Computed values

1. (010) Cu₃SeBr₂ surface [Imm2, #44]: RPBE (remark: on (010), next to Cu, at a higher saddle than the lowest, with the bond at 1.46 Å) RPBE transition-state energy for O₂ dissociation 1.42 eV